DFT results

compound & case & functional & remark & final-state energy with products adsorbed, relative to reactants at infinite separation [eV] \\
\hline
a-HfO$_{2}$ with 6.7 F/nm² & reaction [C6H6N]H* + Ru(EtCp)2 → [C6H6N]Ru(EtCp)* + EtCpH (Ru(EtCp)2 = bis(ethylcyclopentadienyl)ruthenium) at a full inhibitor layer of aniline (bound by aniline → aniline*; 3.3 per nm²), lateral cell area: 1.19 nm² & HSE06-D3(BJ)//r2SCAN+rVV10 & not checked against measurements; a spectator ligand has slipped on or left its metal; one patch of a glass that a learned potential made; the slab has a lower form & 3.24 \\